Computed values

monoclinic Ge₅Si₂C₉ (space group Pm, #6) by PBEsol -> N(E) within ~0.4 eV of EF 0.173 states/eV per atom
tetragonal PdV₇ (space group I4/mmm, #139) by r²SCAN-L -> N(E) within ~0.4 eV of EF 1.083 states/eV per atom
rhombohedral Fe₃Mg₂P (space group R3̄m, #166) by PBEsol (remark: not the ground state) -> N(E) within ~0.4 eV of EF 0.775 states/eV per atom, spin polarisation of the electronic states near the Fermi level -34.56 %, maximum spin magnetic moment on a single atom 1.634 μ_B
cubic NiWTi₂ (space group Fm3̄m, #225), hafnium at the titanium position, site fraction 1/16 by SOGGA -> N(E) within ~0.4 eV of EF 0.726 states/eV per atom
C11b PdTi₂, molybdenum at the titanium position, site fraction 1/18 by PBEsol -> N(E) within ~0.4 eV of EF 0.854 states/eV per atom
Ni2InZn (space group I4/mmm) by PBEsol -> N(E) within ~0.4 eV of EF 0.549 states/eV per atom
rhombohedral W₄Ti₄C₅ (space group R3m, #160), phosphorus at the carbon position (site 2 of 3), site fraction 1/10 by LDA -> N(E) within ~0.4 eV of EF 0.472 states/eV per atom
hexagonal ZnLaSi (space group P6₃/mmc, #194) by r²SCAN-L -> N(E) within ~0.4 eV of EF 0.589 states/eV per atom
orthorhombic BiY₆Mg₅ (space group Immm, #71), neutral yttrium vacancy (next to 1 Bi, 7 Mg and 6 Y), calculated in a cell of 24 atoms by optB88-vdW -> N(E) within ~0.4 eV of EF 0.918 states/eV per atom
tetragonal Ta₃B₂ (space group P4/mbm, #127) by HSEsol -> N(E) within ~0.4 eV of EF 0.223 states/eV per atom
cubic GaCu₂Zr (space group Fm3̄m, #225), mercury at the gallium position, site fraction 1/8 by r2SCAN -> N(E) within ~0.4 eV of EF 0.272 states/eV per atom
rhombohedral Pd₃Pt₅ (space group R3̄m, #166), nickel at the palladium position, site fraction 1/12 by PBEsol -> N(E) within ~0.4 eV of EF 1.560 states/eV per atom, spin polarisation of the electronic states near the Fermi level -6.35 %, maximum spin magnetic moment on a single atom 0.906 μ_B
cubic InRhRuHf (space group F4̄3m, #216), neutral ruthenium antisite on the hafnium site, calculated in a cell of 32 atoms by optB88-vdW (remark: doubtful: the average over energy may be far from the value at the Fermi level itself, and can even change the other way) -> N(E) within ~0.4 eV of EF 0.425 states/eV per atom
trigonal Ga₂AgPd₂Sc (space group P3̄m1, #164), neutral palladium vacancy, calculated in a cell of 36 atoms by mBEEF -> N(E) within ~0.4 eV of EF 0.431 states/eV per atom
tetragonal Sn₃U (space group P4/mmm, #123), neutral uranium vacancy, calculated in a cell of 32 atoms by PBEsol -> N(E) within ~0.4 eV of EF 1.547 states/eV per atom, spin polarisation of the electronic states near the Fermi level 10.38 %, maximum spin magnetic moment on a single atom 1.979 μ_B
cubic AlPtFeHf (space group F4̄3m, #216), indium at the aluminum position, site fraction 1/8 by HSE06 -> N(E) within ~0.4 eV of EF 0.264 states/eV per atom, spin polarisation of the electronic states near the Fermi level 46.97 %, total spin moment ms of the cell 16 μ_B, maximum spin magnetic moment on a single atom 2.767 μ_B
orthorhombic Al₄NiRh₂Ru (space group Amm2, #38) by LDA -> N(E) within ~0.4 eV of EF 0.326 states/eV per atom
La5PSb4 (space group I4/mmm) by r2SCAN -> N(E) within ~0.4 eV of EF 0.123 states/eV per atom
monoclinic InAgAu₂Y₃Mg₂ (space group Cm, #8), palladium at the gold position, site fraction 1/6 by r2SCAN -> N(E) within ~0.4 eV of EF 0.628 states/eV per atom
trigonal Al₂Ti₈C₃N₃ (space group P3m1, #156), oxygen at the nitrogen position (site 2 of 3), with 11.1% oxygen by r2SCAN -> N(E) within ~0.4 eV of EF 0.400 states/eV per atom
orthorhombic Al₄GaPt (space group Fddd, #70), neutral interstitial platinum, calculated in a cell of 24 atoms by r2SCAN -> N(E) within ~0.4 eV of EF 0.191 states/eV per atom
ScNi4Cu (space group F-43m), neutral Cu-on-Sc antisite, 24-atom cell by HSE06 -> N(E) within ~0.4 eV of EF 0.618 states/eV per atom
orthorhombic Al₃Ag₃MoTi (space group Pmmm, #47) by rMS-RPBEl -> N(E) within ~0.4 eV of EF 0.673 states/eV per atom
L12 PtNi3 (space group Pm-3m) by AM05 -> N(E) within ~0.4 eV of EF 1.548 states/eV per atom, spin polarisation of the electronic states near the Fermi level -52.05 %, maximum spin magnetic moment on a single atom 0.703 μ_B